Simulation summary

[GGA-PBEsol] La2Cr2CSi2 (I4/mmm), (100) surface, 4.0 Å film: near-Fermi-level density of states (DOS, window half-width ≈ 0.2 eV) = 0.789 states/eV per atom, spin polarization ratio near the Fermi energy = -16.46 %, largest local spin magnetic moment μ_spin = 0.661 μ_B
[v2-sregTM] Al5V4 (I4/mmm), (001) surface plane, 5.3 Å film: near-Fermi-level density of states (DOS, window half-width ≈ 0.2 eV) = 0.954 states/eV per atom
[r²SCAN] Co2RhIr (I-4m2), (100) surface plane, 5.4 Å film: near-Fermi-level density of states (DOS, window half-width ≈ 0.2 eV) = 1.053 states/eV per atom, spin polarization ratio near the Fermi energy = -27.36 %, largest local spin magnetic moment μ_spin = 2.158 μ_B
[HISS] Ti6C2N (P42/mnm), (100) surface plane, 9.9 Å film: near-Fermi-level density of states (DOS, window half-width ≈ 0.2 eV) = 0.395 states/eV per atom
[HSE] In4CuY5 (P4/mmm), (110) surface plane, 7.4 Å film: near-Fermi-level density of states (DOS, window half-width ≈ 0.2 eV) = 0.592 states/eV per atom
[HSE] AlAgZr, (001) film, about 11 Å thick (on the ordered crystal's own axes), with Cu for the outermost Ag: near-Fermi-level density of states (DOS, window half-width ≈ 0.2 eV) = 0.389 states/eV per atom
[HSE] ThSe, (110) film, about 10 Å thick, with Hf for the outermost Th: near-Fermi-level density of states (DOS, window half-width ≈ 0.2 eV) = 0.406 states/eV per atom
[GGA-PBEsol] NiCoFe3Mn (P4mm), (110) surface plane, 3.5 Å film (remark: doubtful: the run may have ended in a false, metastable or unconverged electronic or spin state): near-Fermi-level density of states (DOS, window half-width ≈ 0.2 eV) = 1.158 states/eV per atom, spin polarization ratio near the Fermi energy = -55.10 %
[TM] In2Pd (Fm-3m), (111) surface plane, 7.3 Å film (remark: doubtful): near-Fermi-level density of states (DOS, window half-width ≈ 0.2 eV) = 0.486 states/eV per atom
[r²SCAN] PtFe3 (P63/mmc), (0001) surface plane, 10.6 Å film: near-Fermi-level density of states (DOS, window half-width ≈ 0.2 eV) = 0.840 states/eV per atom, largest local spin magnetic moment μ_spin = 3.166 μ_B
[r²SCAN] Ti4NbGa3 (I4/mcm), (101) surface, 11.2 Å film: near-Fermi-level density of states (DOS, window half-width ≈ 0.2 eV) = 0.771 states/eV per atom, spin polarization ratio near the Fermi energy = -2.49 %, largest local spin magnetic moment μ_spin = 1.240 μ_B
[r²SCAN] Nb3Ti2N5 (C2/m), (001) surface plane, 19.4 Å film: near-Fermi-level density of states (DOS, window half-width ≈ 0.2 eV) = 0.372 states/eV per atom